We ran LAK on r2SCAN geometries on an In atom (bonded to 6 O; 2.54 Å from the defect) at interstitial H (charge +1; as a hydroxyl; nearest metals Zn at 2.3 Å, Zn at 2.4 Å, Zn at 2.5 Å, In at 2.5 Å and In at 2.7 Å) in amorphous InGaZnO4 (remark: such values missed their lab check, which had only other elements; a learned potential made the glass) and found that its QCC C_Q for In-115 is 147 MHz.